First-principles data

We ran r2SCAN, from the Fermi surface on cubic BaBiInO$_{6}$Rb (No. 216) and found that its mean plasma frequency is 1.28 eV.
When trigonal Au$_{5}$Ga$_{8}$K (No. 164) is calculated with r2SCAN, from the Fermi surface, the mean plasma frequency is 4.87 eV.
We ran r2SCAN+rVV10, from the Fermi surface on orthorhombic LaOTe$_{2}$ (No. 63) and found that its mean plasma frequency is 6.90 eV.
We ran r2SCAN, from the Fermi surface on CsTa2RuTe3 (P21/m) and found that its mean plasma frequency is 1.44 eV.
When Er2GaSi (Pmc21) is calculated with r2SCAN+rVV10, from the Fermi surface, the mean plasma frequency is 3.30 eV.
We ran r2SCAN, from the Fermi surface on monoclinic Ti$_{2}$Zr (No. 12) and found that its mean plasma frequency is 3.48 eV.
When trigonal Au$_{3}$HPt (No. 156) is calculated with r2SCAN, from the Fermi surface, the mean plasma frequency is 7.84 eV.
When cubic AgIn (No. 221) is calculated with r2SCAN+rVV10, from the Fermi surface, the mean plasma frequency is 9.11 eV.